a-InGaZnO (In:Ga:Zn = 1:2:1), O atom (neighbours Ga at 1.92 Å (which has 5 O), In at 2.15 Å (4 O), In at 2.21 Å (5 O), In at 2.38 Å (6 O); 3.55 Å from the defect) at an O vacancy holding one H (charge 0; as H on metal; the missing O was bonded to 1 In and 2 Zn; nearest metals Zn at 1.8 Å, Zn at 1.8 Å, In at 2.6 Å, Ga at 3.3 Å and Ga at 3.7 Å) by r2SCAN (remark: a learned potential made the glass; this form is never the stable one in HSE06) => spin-up minus spin-down s-electron count in the atomic PAW sphere 0.007 electrons, p contribution to the atom's net spin in its projector augmented-wave (PAW) sphere 0.083 electrons
gas-phase dissociative ionization e⁻ + SH(OEt) → S(OEt) + H⁺ + 2 e⁻ by B2GP-PLYP-D3(BJ)//ωB97X-D3(BJ) (remark: not checked against measurements) => thermochemical threshold at 0 K 16.72 eV
Cl-terminated Si<sub>0.5</sub>Ge<sub>0.5</sub>(100)-(2×1) with one Cl per dimer atom, etch step (*Ge)SiCl3 → *GeCl + SiCl2(g) (SiCl2 leaving; once the site has reacted with 2 HCl), Si site with initial bond lengths Si–Cl 2.03, 2.03, 2.04 Å and Si–Ge 2.43 Å, 2.03 and 2.43 Å bonds cleaved, 1.22 nm² cell by r2SCAN+rVV10 (remark: includes the strain of a crowded layer; its k-points omit Γ, so the gap may be too wide; may include the relief of strain in an etched pit; one random arrangement of the alloy) => E<sub>HOMO</sub> of the reacted slab (E<sub>vac</sub> = 0, any gas product removed) -6.39 eV, lowest unoccupied eigenvalue of the reacted slab, referenced to the vacuum level, with no gas-phase products present -4.74 eV
single Ta atom adsorbed on Ti(0001) by RPBE (remark: the same calculation in r2SCAN+rVV10 missed its lab check on metal adatoms) => adatom adsorption energy E<sub>ads</sub> (gas-phase atom as zero, negative if bound) -5.524 eV
Si(111) with one H bonded to every outermost Si atom, etch step (*Si)SiCl3 → *SiCl + SiCl2(g) (SiCl2 leaving; once the site has reacted with 2 HCl), 1.15 nm^2 surface supercell by transition-state theory on HSE06-D3(BJ)//r2SCAN+rVV10 (remark: r2SCAN+rVV10 missed its lab check on barriers) => log10[k(25 °C)/s⁻¹] for crossing the barrier -18.1, log10[k(250 °C)/s⁻¹] for crossing the barrier -4.6, log10[k(600 °C)/s⁻¹] for crossing the barrier 2.5
cyclopentadienyl adsorbates on ruthenium (10-15), cell cross-section 1.69 nm^2 by rev-vdW-DF2 (remark: not checked against measurements) => average formation energy per adsorbate at a coverage of 4.1 nm⁻², relative to gas-phase CH<sub>4</sub> and H<sub>2</sub> 4.40 eV
bare Cu(111), dichlorobis(cyclopentadienyl)hafnium adsorbed on a full inhibitor layer of acetic acid (bound by AcOH → C2H3O2* + ½ H2; 6.7 per nm²), 1.48 nm² cell by r2SCAN+rVV10 (remark: not checked against measurements) => energy of molecular adsorption, with negative values meaning bound -0.42 eV
HfSiO<sub>4</sub>/Si(001) interface, O atom (bonded to 2 Si at 1.63 to 1.66 Å with an angle of 141°; 5.4 Å into the amorphous HfSiO4 from the interface) in a stack by HSE06 ΔSCF (remark: atoms' shifts narrowly missed their lab check; one small model of the interface) => ΔBE(O 1s) vs. the amorphous HfSiO<sub>4</sub> interior mean -0.10 eV
layered hexagonal Al<sub>0.67</sub>Sc<sub>0.33</sub>N (layers constrained to be planar) co-doped with 4.17% Mg on the cation sublattice and 4.17% O on the anion sublattice, relaxed lattice parameters and positions (zero stress), one Al<sub>30</sub>Sc<sub>16</sub>Mg<sub>2</sub>N<sub>46</sub>O<sub>2</sub> SQS, no configurational averaging by r2SCAN+rVV10 => effective coordination number of nitrogen 4.5, mean bond length around N 2.013 angstrom, effective coordination number of oxygen 4.2, mean bond length around O 2.050 angstrom
4H-carborundum in P6<sub>3</sub>mc, diffusion of silicon-site tin via silicon vacancies, path: the lowest for long-range travel within one plane, charge 0 by HSE06 (remark: a rival form or path lies close; the supercell may bias an open shell's anisotropy; not checked against measurements) => minimum eigenvalue of ΔP<sub>ij</sub> = P<sub>ij</sub>(saddle) − ⟨P<sub>ij</sub>(ground state)⟩, averaged over orientations, P being the elastic dipole tensor (positive for expansion) 6.8 eV, ΔP<sub>2</sub> (ΔP<sub>1</sub> ≤ ΔP<sub>2</sub> ≤ ΔP<sub>3</sub>), principal values of the saddle-point elastic dipole minus the orientation-averaged ground-state dipole, positive = expansive 10.1 eV, maximum eigenvalue of the elastic dipole difference P<sub>saddle</sub> − ⟨P<sub>gs</sub>⟩, with ⟨ ⟩ the average over orientations (positive = expansive) 35.4 eV
Σ27 (552)[1-10] symmetric tilt grain boundary in bcc Fe by r2SCAN (remark: r2SCAN probably overstates its magnetism) => largest interstitial site radius, taken to the nearest atomic centre rather than the atom's surface 1.92 angstrom
gas-phase reaction W(tBu)F5 → WF5 + tBu by ωB97M-V//PBE0-D3(BJ) => bond dissociation enthalpy at 298 K 162.2 kJ/mol, ΔG<sub>r</sub> at 298 K and 1 bar 97 kJ/mol, ΔG<sub>r</sub> at 500 K and 1 bar 53 kJ/mol, ΔG<sub>r</sub> at 700 K and 1 bar 10 kJ/mol
AlMe2Cl adsorbed on fluorinated bixbyite Y2O3(111), with 3.1 bridging F per nm², coverage 0.52 per nm², intact by r2SCAN+rVV10 (remark: not checked against measurements) => energy of adsorption from one-half of an isolated [(CH3)2AlCl]2 molecule -2.31 eV
nonpolar orthorhombic Pbcn polymorph of Hf<sub>0.5</sub>Zr<sub>0.5</sub>O<sub>2</sub> at cation fractions of 3.12% Y and 3.12% Ta, relaxed lattice parameters and positions (zero stress), one Hf<sub>15</sub>Zr<sub>15</sub>YTaO<sub>64</sub> SQS, no configurational averaging by HSE06 on r2SCAN+rVV10 geometries (remark: not checked against measurements) => calculated bandgap energy (counting any defect levels) 5.89 eV
dissociative electron attachment to gas-phase ZnCl(OSiH<sub>3</sub>) yielding Zn(OSiH<sub>3</sub>)⁻ + Cl by ωB97M-V//ωB97X-D3(BJ) (remark: not checked against measurements) => thermochemical threshold at 0 K 2.36 eV
the gas-phase dissociative electron attachment e⁻ + CCl2Br2 → CClBr2 + Cl⁻ by PBE0-D3(BJ)//ωB97X-D3(BJ) (remark: not checked against measurements) => thermochemical threshold at 0 K -0.73 eV
aqueous Ge–O cleavage of GeH<sub>3</sub>-OH by the HF/H<sub>3</sub>O⁺ pair, 3 extra explicit H2O, [preassociated etchant] = 1 M, associative mechanism by ωB97M-V/SMD//B3LYP-D4 (remark: this method missed its lab check) => relative Gibbs energy of the pre-reactive complex (25 °C, separated reactants as zero) 14.5 kJ/mol, relative Gibbs energy of the intermediate adduct (25 °C, separated reactants taken as zero) 5.1 kJ/mol, ΔG of TS2 vs. separated reactants (Ge–O cleavage, 25 °C) 8.8 kJ/mol, ΔG of the product complex vs. separated reactants (25 °C) -0.9 kJ/mol
gas-phase ion-pair formation e⁻ + TiCl2(NMe2)2 → TiCl(NMe2)2⁺ + Cl⁻ + e⁻ by r2SCAN-D4//ωB97X-D3(BJ) (remark: not checked against measurements) => thermochemical threshold at 0 K 7.46 eV
bixbyite diindium trioxide in Ia-3, chromium-on-indium substitution, C2-symmetric In site, charge +1, 2 unpaired electrons by PBEsol => d_Cr–O (2 nearest O) 1.90 angstrom, Cr–O bond-stretching force constant (2 nearest O neighbours) 3.9 eV/Å², interatomic distance r(Cr–O) to the 3rd through 4th closest O atoms 1.92 angstrom, radial force constant per pair for the 3rd to 4th shortest Cr–O distances 3.5 eV/Å², Cr–O distance (5th to 6th nearest O atoms) 2.10 angstrom, bond-stretching force constant k between Cr and its 5th through 6th closest O atoms 0.6 eV/Å²
ordered Ga<sub>0.125</sub>Al<sub>0.875</sub>N in Cm, interstitial titanium, chemically ordered alloy by r2SCAN with HSE06 band edges (remark: a lower state may be missing; an unsure finite-size correction; such peaks were too low in GaN) => emission peak energy for radiative electron capture in charge state +3 2.12 eV
near-interface oxygen vacancy in a-HfO<sub>2</sub>/a-InGaZn<sub>4</sub>O<sub>7</sub>, 1.8 angstroms inside the HfO<sub>2</sub> (amorphous) from interface 1 by r2SCAN (remark: one site in one model; shallow levels aren't counted; the defect moves or rebonds away from this site; a lower structure may be missing) => stable charge state q for any E<sub>F</sub> in the a-InGaZn<sub>4</sub>O<sub>7</sub> gap 2 e
NiAs-type nickel bismuthide, cell and coordinates from the r²SCAN meta-GGA by LAK => ⟨v<sub>F</sub>⟩ 7.55 ×10⁵ m/s
O_N substitution in the TaN(001)/amorphous HfO<sub>2</sub>/TaN(001) sandwich containing 4.8 extra O per nm², 0.9 Å from the outermost atomic plane of the electrode at interface 1, coordinated by 1 Hf and 5 Ta, 8.0×10¹³ cm⁻² by HSE06 (remark: one site in one model) => Bader charge on O -1.36 e
MoOI<sub>2</sub>* → MoOI* + I* on Mo(111) by r2SCAN+rVV10//rev-vdW-DF2 (remark: this method puts whole depositions too far uphill; a bond is so stretched that an adsorbate may be little more than its pieces) => ΔE of reaction with adsorbates at infinite separation -0.20 eV
isolated As⁰–Ru⁰ atom pair, most stable electronic state found by scalar-relativistic r2SCAN => energy separation of the two lowest-lying electronic configurations found at an internuclear distance of 1 Å 0.16 eV, energy separation of the two lowest-lying electronic configurations found at an internuclear distance of 1.1 Å 0.17 eV, energy separation of the two lowest-lying electronic configurations found at an internuclear distance of 1.2 Å 0.67 eV, energy separation of the two lowest-lying electronic configurations found at an internuclear distance of 1.5 Å 0.55 eV, energy separation of the two lowest-lying electronic configurations found at an internuclear distance of 1.6 Å 0.23 eV, energy separation of the two lowest-lying electronic configurations found at an internuclear distance of 1.8 Å 0.12 eV
gaseous V(iPr)Cl3, name: trichloro(isopropyl)vanadium by ωB97M-V without VV10//ωB97X-D3(BJ) => dipole moment μ 3.01 D
a-InGaZnO (In:Ga:Zn = 1:1:4), Ga atom (neighbours O at 1.83, 1.83 and 1.87 Å; nearest metal Zn at 2.88 Å; 1.66 Å from the defect) with the most spin in its sphere at an O vacancy (charge +1; the missing O was bonded to 1 Ga and 2 Zn; nearest metals Ga at 1.7 Å, Zn at 1.9 Å, Zn at 2.8 Å, Ga at 3.3 Å and Zn at 3.4 Å) by LAK on r2SCAN geometries (remark: not checked against measurements; a learned potential made the glass; the isotropic part lacks core polarization; this form is never the stable one in HSE06) => isotropic average Tr(A)/3 of the ⁶⁹Ga hyperfine tensor 1279 MHz, ⁶⁹Ga hyperfine tensor principal component with the smallest absolute value 1211 MHz, ⁶⁹Ga hyperfine principal value (intermediate in magnitude) 1214 MHz, principal ⁶⁹Ga HFCC (largest in magnitude) 1412 MHz
hydroxylated monoclinic HfO<sub>2</sub>(-111) with 2.3 terminal and 2.3 bridging OH/nm², reaction O-Hf(NMe2)3* → O-HfH(NMe2)2* + MeN=CH2 (β-hydride elimination; following O-H* + Hf(NMe2)4 → O-Hf(NMe2)3* + HNMe2; the grafted Hf is bonded to two O of the surface), periodic surface cell, 1.31 nm² by r2SCAN+rVV10 => new Hf-H bond length in the product 1.91 angstrom
surface reaction Al(Me-amd)Cl<sub>2</sub>(ads) → Al(Me-amd)Cl(ads) + Cl(ads) on NiAl(110) with Al/Ni termination, Me-amd: N,N'-dimethylacetamidinate by harmonic transition-state theory on rev-vdW-DF2 (remark: this method missed its lab check on barriers; the saddle has no imaginary mode on a rigid slab; close to its periodic image, so may depend on the cell's size; DFT didn't follow the whole path) => log10 of the forward rate coefficient in s⁻¹ at 200 °C 11.2, log10 of the forward rate coefficient in s⁻¹ at 300 °C 11.8, log10 of the forward rate coefficient in s⁻¹ at 400 °C 12.1, log10 of the reverse reaction rate per site in s⁻¹ at unit coverages and 300 °C 13.1, log10 of the reaction probability per gas-surface collision at 300 °C 0.0
iodine transfer from adsorbed SiI<sub>2</sub>N(C(CH<sub>3</sub>)(NCH<sub>3</sub>))(CH<sub>3</sub>) to the Ni/Si-terminated NiSi(111) surface leaving adsorbed SiIN(C(CH<sub>3</sub>)(NCH<sub>3</sub>))(CH<sub>3</sub>) by r2SCAN+rVV10//rev-vdW-DF2 (remark: the same calculation in rev-vdW-DF2 missed its lab check) => transition-state energy relative to the adsorbed reactant 0.14 eV
CCHC(ads) → CHC(ads) + C(ads) on Co(0001) by rev-vdW-DF2 (remark: this method missed its lab check; the barrier may be too low, as DFT didn't follow the whole path) => transition-state energy relative to the adsorbed reactant 1.08 eV
amorphous In-Ga-Zn oxide (In:Ga:Zn = 3:1:2), In atom (neighbours O at 2.09, 2.13, 2.30 and 2.34 Å; H at 1.74 Å; nearest metal Ga at 3.07 Å; 1.74 Å from the defect) at interstitial H (charge -1; as H on metal; nearest metals In at 1.7 Å, Ga at 2.9 Å, In at 3.0 Å, In at 3.4 Å and In at 3.4 Å) by HSE06 on r2SCAN geometries (remark: such values missed their lab check, which had only other elements; a learned potential made the glass; usually not the lowest form at this charge; the sign means little, as η is near 1) => nuclear quadrupole interaction constant C_Q(¹¹⁵In) 438 MHz, quadrupolar asymmetry parameter η<sub>Q</sub> 0.91